Calculated properties

PBEsol predicts that ScAl₂Ru₃ intermetallic (No. 164) (remark: doubtful: it includes the strain energy of another functional's geometry) has a ScRu–AlRu mixing energy (Pm3̄m endmembers as reference) of 1.021 meV/atom.